{"formula": "short-circuited Al(111)/wurtzite Al0.67Sc0.33N(0001)/Al(111) capacitor", "case": "8 cation planes thick, ordered alloy with zigzag chains of the rarer cation, fcc Al strained to fit the film, abrupt single-domain model, polarized from bottom to top, with one N vacancy in the layer of cation plane 7 from the bottom, one per 55 Å², neutral cell, planes counted from the interface that the polarization points away from", "xc": "r2SCAN+rVV10", "remark": "not checked against measurements; an electrode reconstructed", "out-of-plane component of the cation–anion relative polar displacement for cation layer 7 [angstrom]": 0.53, "out-of-plane component of the cation–anion relative polar displacement for cation layer 8 [angstrom]": 0.62}
{"formula": "short-circuited Mo(110)/wurtzite Al0.67Sc0.33N(0001)/Mo(110) capacitor", "case": "8 cation planes thick, ordered alloy with zigzag chains of the rarer cation, at +1% biaxial strain, bcc Mo strained to fit the film, abrupt single-domain model, planes counted from the interface that the polarization points away from", "xc": "r2SCAN+rVV10", "remark": "not checked against measurements", "out-of-plane component of the cation–anion relative polar displacement for cation layer 7 [angstrom]": 0.48, "out-of-plane component of the cation–anion relative polar displacement for cation layer 8 [angstrom]": 0.51}